Boltzmann equation in r2SCAN run on Hg2GeSiP4 (I-4) finished: wave-like tunneling fraction of the lattice thermal conductivity at 300 K from the Boltzmann transport equation with r2SCAN = 2.23 %, lattice thermal conductivity anisotropy ratio κ_max/κ_min at 300 K (BTE, r2SCAN) = 1.16, lattice thermal conductivity along the least conductive direction at 300 K (BTE, r2SCAN) = 2.37 W/(m·K), r2SCAN BTE mode-averaged phonon linewidth normalized by frequency at 300 K = 1.22 %, average lattice thermal conductivity at 300 K (r2SCAN) = 2.62 W/(m·K)